Simulation summary

MoBr2Cl2 (space group Immm) was studied in r2SCAN+D4, where its binding energy of chains equals 137 meV/Å and its free chain's energy above the lowest solid equals 193 meV/Å.